DFT results

perovskite BaTiO3 with 3 Y for Ba and 3 Al for Ti in 8 formula units, one quasi-random cell, stress-free, space group P1 by LDA (remark: not checked against measurements) -> theoretical E_gap 2.14 eV
wurtzite-type AlN with yttrium substituted on 33.3% of the cation sites, (0001) film at +1% biaxial strain, one quasi-random Al32Y16N48 cell by PBEsol (remark: the same calculation in HSE06 missed its lab check) -> theoretical E_gap (counting any defect levels) 2.61 eV
HfO₂, tetragonal, S.G. P42/nmc, 12.5% of cation sites occupied by Ti, clamped to the polar phase's (001) plane at 0% biaxial strain, in its own lowest orientation, one quasi-random Hf28Ti4O64 cell by HSE06 on r²SCAN+rVV10 geometries (remark: not checked against measurements; the tetragonal cell is distorted, and is tetragonal only on average) -> theoretical E_gap (counting any defect levels) 4.95 eV
(La, Li) co-doped rutile TiO₂ (2 Ti-site La and 2 interstitial Li in 8 f.u.), lowest arrangement found, stress-free, space group P1 by DD-PBE0 on r²SCAN+rVV10 geometries (remark: not checked against measurements; the rutile cell is partly reconstructed) -> theoretical E_gap 4.91 eV
Sc-doped m-HfO₂ (P21/c), 6.25 cat% Sc, with 1.56% compensating O vacancies, clamped to the polar phase's (111) plane at +2% biaxial strain, in its own lowest orientation, one quasi-random Hf30Sc2O63 cell by HSE06 on r²SCAN+rVV10 geometries (remark: not checked against measurements) -> theoretical E_gap (counting any defect levels) 5.25 eV
Ba-Nb co-doped m-ZrO₂ (P21/c), 3.12 cat% Ba and 6.25 cat% Nb, stress-free, one quasi-random Zr29Nb2BaO64 cell by HSE06 on r²SCAN+rVV10 geometries (remark: not checked against measurements) -> theoretical E_gap (counting any defect levels) 4.35 eV
(La, P):HfO₂, antipolar orthorhombic Pbca, La/(all cations) = 6.25%, P/(all cations) = 6.25%, stress-free, one quasi-random Hf28La2P2O64 cell by r²SCAN+rVV10 (remark: not checked against measurements) -> theoretical E_gap (counting any defect levels) 4.35 eV
a bilayer of ZrSSe (Se-Zr-S from the bottom) on ZrS2 in AbC AbC stacking, sites lettered from the bottom, anions in capitals, strained to a common lattice by HSE06 on r²SCAN+rVV10 geometries (remark: not checked against measurements) -> theoretical E_gap 1.33 eV
Tb-doped m-Hf₀.₅Zr₀.₅O₂ (P21/c), 6.25 cat% Tb, with 1.56% compensating O vacancies, stress-free, one quasi-random Hf15Zr15Tb2O63 cell by LDA (remark: not checked against measurements; 4f levels left out) -> theoretical E_gap (counting any defect levels) 3.67 eV
RP-phase Sr₄Ti₃O₁₀ co-doped with 1 La at the Sr site and 1 Sc at the Ti site per 2 f.u., lowest arrangement found, stress-free, space group P1 by HSE06 on r²SCAN+rVV10 geometries (remark: not checked against measurements; the Ruddlesden-Popper cell can't hold tilts that may lower it) -> theoretical E_gap 3.49 eV
polar orthorhombic (Pca21) ZrO2 with In on 6.25% of the cation sites and compensating vacancies on 1.56% of the O sites, clamped to the polar phase's (111) plane at 0% biaxial strain, in its own lowest orientation, one quasi-random Zr30In2O63 cell by HSE06 on r²SCAN+rVV10 geometries (remark: not checked against measurements) -> theoretical E_gap (counting any defect levels) 4.96 eV
zinc blende AlN with Zn on 4.17% of the cation sites and Sn on 4.17% of the cation sites, stress-free, one quasi-random Al44Zn2Sn2N48 cell by HSE06 on r²SCAN+rVV10 geometries (remark: this method missed its lab check) -> theoretical E_gap (counting any defect levels) 3.29 eV